{"formula": "SiHMe3 adsorbed on bare Mo(110)", "case": "coverage 0.89 per nm², reacted: split into SiC3H9 (on Mo) and H (on Mo), 1 Si-H bond opened", "xc": "vdW-DF2", "remark": "the same calculation in r2SCAN+rVV10 missed its lab check; other products may be lower", "adsorption energy of the reacted state relative to the gas-phase molecule (negative if exothermic) [eV]": -0.80}
{"formula": "alpha-quartz silicon(IV) oxide", "case": "Cu interstitial, most stable geometry for each charge state", "xc": "DFT-HSE06", "remark": "not checked against measurements", "E_f(strained) − E_f(unstrained) for q = +1 at EF = E_VBM, hydrostatic ΔV/V0 = -1.5% [meV]": 28, "E_f(strained) − E_f(unstrained) for q = +1 at EF = E_VBM, hydrostatic ΔV/V0 = +1.5% [meV]": -23, "E_form(ε_biax = -2%) − E_form(ε_biax = 0), (001) plane, q = +1, EF = EV [meV]": 90, "E_form(ε_biax = +2%) − E_form(ε_biax = 0), (001) plane, q = +1, EF = EV [meV]": -59, "formation energy at -1% strain under [100] uniaxial stress relative to the unstrained crystal, charge state +1, energetically most favourable orientation, Fermi level at the valence band maximum [meV]": 6, "formation energy at +1% strain under [100] uniaxial stress relative to the unstrained crystal, charge state +1, energetically most favourable orientation, Fermi level at the valence band maximum [meV]": -14}
{"formula": "wurtzite polymorph of Al0.75Sc0.25N with 4.17 vacancies per 100 cation sites charge-balanced by 4.17 vacancies per 100 N sites", "case": "zero external stress, single Al34Sc12N46 SQS cell, lowest-lying free (unconstrained) switching path found, 48-f.u. cell", "xc": "r2SCAN+rVV10", "remark": "not checked against measurements", "switching barrier Eb [meV per formula unit]": 53.8}
{"formula": "Si(100)-(2×1), with one H on each dimer atom", "case": "reaction HfCpCl3 → Hf(C5H5)Cl2* + Cl* (opening one of the surface's Si-Si bonds; HfCpCl3 = trichloro(cyclopentadienyl)hafnium), 1.18 nm² cell", "xc": "rev-vdW-DF2//r2SCAN+rVV10", "remark": "r2SCAN+rVV10 missed its lab check on barriers", "surface reaction barrier starting from the adsorbed state [eV]": 1.63, "transition-state level, with the zero of energy at the separated reactants [eV]": 1.18}